Compound & Space group & Theory & Remark & Bulk over shear modulus & Longitudinal sound speed [km/s] & Transverse sound speed [km/s] & Mean sound speed [km/s] & Debye temperature [K] & Minimum lattice thermal conductivity [W/(m K)] \\
\hline
BaCuS$_{2}$ & P4/nmm, no. 129 & r²SCAN & metallic, and in good metals electrons carry most of the heat & 2.56 & 4.31 & 2.19 & 2.45 & 258 & 0.60 \\